Computed values

optB88-vdW run on trigonal AuAgF₆ [No. 143] finished: theoretical band gap = 0.00 eV
RPA@r²SCAN run on orthorhombic LiAlO₂ [No. 39] finished: energy per atom referenced to the I4̄2d atomic arrangement = 90.36 meV per atom
MACE-MPA-0 (machine-learned potential) run on tetragonal Zr₂RuGe₂ [No. 127], -0.5% uniaxial strain along [110] (remark: doubtful: it relaxed to a cell whose proportions differ from the given one's by over 8%) finished: strain energy per atom = 0.256 meV per atom, uniaxial stress (tension positive) = -0.954 GPa
r2SCAN meta-GGA run on orthorhombic Ta₅Fe [No. 65], spins alternating (010) planes finished: electronic density of states near the Fermi level (within about 0.4 eV) = 0.986 states/eV per atom, largest local magnetic moment (spin contribution) = 1.757 μ_B, ΔE relative to the FM-initialized calculation = -17.64 meV per Fe atom
r2SCAN meta-GGA run on orthorhombic ordered Mg₀.₅Zn₀.₅LaSn [No. 71] finished: theoretical band gap = 0.00 eV
MACE-MPA-0 (machine-learned potential) run on rhombohedral ordered Sn₀.₄Ge₀.₆S₀.₂Se₀.₈ [No. 160], -1.2% biaxial strain in the (10-10) plane finished: strain energy per atom = 0.850 meV per atom, mean biaxial stress (tension positive) = -0.467 GPa
DFT (PBEsol) run on orthorhombic SrCu₂O₃ [No. 59], -3% uniaxial strain along [001], other dimensions held finished: mean NN distance = 1.998 angstrom, shortest Cu nearest-neighbour distance = 1.879 angstrom, longest Cu bond length in the first coordination shell = 1.962 angstrom
DFT (PBEsol) run on hexagonal SrPdCu₄ [No. 187], -0.75% biaxial strain in the (0001) plane (remark: doubtful: the k-mesh, or the interpolation on it, may be too coarse) finished: electronic density of states near the Fermi level (within about 0.2 eV) = 0.278 states/eV per atom
MS-B86bl run on tetragonal InGa₂ [No. 139], +3% uniaxial strain along [100] (remark: doubtful: the k-mesh, or the interpolation on it, may be too coarse) finished: electronic density of states near the Fermi level (within about 0.2 eV) = 0.381 states/eV per atom, mean carrier speed at the Fermi energy = 12.29 10⁵ m/s
r2SCAN meta-GGA run on Hf6VCrMn8 [I4/mmm], on the lattice of Ti6VCrMn8 (remark: doubtful) finished: net spin moment = 0.17 μB per atom
mBEEF run on trigonal ScHf₃C₂Se₂ [No. 156] finished: electronic density of states near the Fermi level (within about 0.2 eV) = 0.305 states/eV per atom
HSE06 hybrid DFT run on rhombohedral CdGd₃O [No. 166] finished: net spin moment = 0.00 μB per atom